Within DFT (r2SCAN), MnRh7 [Fm-3m] is found to have an average QTAIM atomic volume of Mn of 9.7 Å³ and an average QTAIM atomic volume of Rh of 14.3 Å³. Within DFT (r2SCAN), Sc4Ni3Al16 [P4/mmm] is found to have an average QTAIM atomic volume of Sc of 11.7 Å³, an average QTAIM atomic volume of Ni of 28.2 Å³ and an average QTAIM atomic volume of Al of 15.2 Å³. Within DFT (r2SCAN), LaPdCuGa2 [P4/nmm] is found to have an average QTAIM atomic volume of La of 22.0 Å³, an average QTAIM atomic volume of Pd of 22.4 Å³, an average QTAIM atomic volume of Cu of 16.7 Å³ and an average QTAIM atomic volume of Ga of 17.1 Å³. Ba2YFeO5 [P2_1/c] was studied in r2SCAN+U, where its average QTAIM atomic volume of Ba equals 24.5 Å³, its average QTAIM atomic volume of Y equals 12.3 Å³, its average QTAIM atomic volume of Fe equals 10.0 Å³ and its average QTAIM atomic volume of O equals 15.8 Å³. Ca3Ag2Zn4 [C2/m] was studied in DFT (r2SCAN), where its average QTAIM atomic volume of Ca equals 14.7 Å³, its average QTAIM atomic volume of Ag equals 29.6 Å³ and its average QTAIM atomic volume of Zn equals 24.2 Å³. FeRuRhGe [F-43m] was studied in DFT (r2SCAN), where its average QTAIM atomic volume of Fe equals 9.8 Å³, its average QTAIM atomic volume of Ru equals 15.7 Å³, its average QTAIM atomic volume of Rh equals 15.6 Å³ and its average QTAIM atomic volume of Ge equals 12.5 Å³. Within DFT (r2SCAN), ZrMn12 [C2] is found to have an average QTAIM atomic volume of Zr of 16.2 Å³ and an average QTAIM atomic volume of Mn of 14.9 Å³. Fe5Co2 [C2/m] was studied in DFT (r2SCAN), where its average QTAIM atomic volume of Fe equals 11.4 Å³ and its average QTAIM atomic volume of Co equals 11.7 Å³. Y2RhPt3Ge4 [P-4m2] was studied in DFT (r2SCAN), where its average QTAIM atomic volume of Y equals 15.4 Å³, its average QTAIM atomic volume of Rh equals 18.6 Å³, its average QTAIM atomic volume of Pt equals 23.2 Å³ and its average QTAIM atomic volume of Ge equals 15.4 Å³. Within DFT (r2SCAN), LaNiPdSb2 [P4/nmm] is found to have an average QTAIM atomic volume of La of 22.5 Å³, an average QTAIM atomic volume of Ni of 15.3 Å³, an average QTAIM atomic volume of Pd of 20.4 Å³ and an average QTAIM atomic volume of Sb of 24.5 Å³. Within r2SCAN+rVV10, C6H5O7PSSn2 [P-1] is found to have an average QTAIM atomic volume of Sn of 24.5 Å³, an average QTAIM atomic volume of H of 5.5 Å³, an average QTAIM atomic volume of C of 11.2 Å³, an average QTAIM atomic volume of P of 3.4 Å³, an average QTAIM atomic volume of O of 16.0 Å³ and an average QTAIM atomic volume of S of 5.1 Å³. Within DFT (r2SCAN), FePd5P [P4/mmm] is found to have an average QTAIM atomic volume of Fe of 11.1 Å³, an average QTAIM atomic volume of Pd of 15.9 Å³ and an average QTAIM atomic volume of P of 12.3 Å³. Within r2SCAN+rVV10, La6Si2Te3S [C2/m] is found to have an average QTAIM atomic volume of La of 24.1 Å³, an average QTAIM atomic volume of Si of 36.5 Å³, an average QTAIM atomic volume of Te of 42.3 Å³ and an average QTAIM atomic volume of S of 31.0 Å³. Within DFT (r2SCAN), LaNiRhGaP [P4/nmm] is found to have an average QTAIM atomic volume of La of 19.6 Å³, an average QTAIM atomic volume of Ni of 15.0 Å³, an average QTAIM atomic volume of Rh of 16.6 Å³, an average QTAIM atomic volume of Ga of 16.1 Å³ and an average QTAIM atomic volume of P of 16.2 Å³. Within r2SCAN+rVV10, MnTa3Te8 [R3m] is found to have an average QTAIM atomic volume of Mn of 12.4 Å³, an average QTAIM atomic volume of Ta of 16.3 Å³ and an average QTAIM atomic volume of Te of 33.2 Å³. Mg3HgS4 [Pmn2_1] was studied in DFT (r2SCAN), where its average QTAIM atomic volume of Mg equals 6.4 Å³, its average QTAIM atomic volume of Hg equals 25.0 Å³ and its average QTAIM atomic volume of S equals 35.9 Å³. Within r2SCAN+U, Fe2V2O7 [C2/m] is found to have an average QTAIM atomic volume of Fe of 10.1 Å³, an average QTAIM atomic volume of V of 7.0 Å³ and an average QTAIM atomic volume of O of 14.4 Å³. Within DFT (r2SCAN), ScZr2In [P4/mmm] is found to have an average QTAIM atomic volume of Sc of 13.5 Å³, an average QTAIM atomic volume of Zr of 22.5 Å³ and an average QTAIM atomic volume of In of 31.4 Å³. Within DFT (r2SCAN), Ca2Pd3Sn2 [C2/m] is found to have an average QTAIM atomic volume of Ca of 14.3 Å³, an average QTAIM atomic volume of Pd of 24.0 Å³ and an average QTAIM atomic volume of Sn of 26.4 Å³. CdMnGa4S8 [P-4] was studied in DFT (r2SCAN), where its average QTAIM atomic volume of Cd equals 19.8 Å³, its average QTAIM atomic volume of Mn equals 14.3 Å³, its average QTAIM atomic volume of Ga equals 12.5 Å³ and its average QTAIM atomic volume of S equals 28.6 Å³. MnCu6Au12 [R-3] was studied in DFT (r2SCAN), where its average QTAIM atomic volume of Mn equals 10.8 Å³, its average QTAIM atomic volume of Cu equals 11.5 Å³ and its average QTAIM atomic volume of Au equals 18.1 Å³. Within DFT (r2SCAN), K2Ag2Au [Immm] is found to have an average QTAIM atomic volume of K of 22.6 Å³, an average QTAIM atomic volume of Ag of 29.5 Å³ and an average QTAIM atomic volume of Au of 36.3 Å³. VCo3Pt12 [P4/mmm] was studied in DFT (r2SCAN), where its average QTAIM atomic volume of V equals 8.9 Å³, its average QTAIM atomic volume of Co equals 9.8 Å³ and its average QTAIM atomic volume of Pt equals 16.2 Å³. PaHBr2 [P6_3/mmc] was studied in r2SCAN+rVV10, where its average QTAIM atomic volume of Pa equals 20.4 Å³, its average QTAIM atomic volume of H equals 6.7 Å³ and its average QTAIM atomic volume of Br equals 32.8 Å³.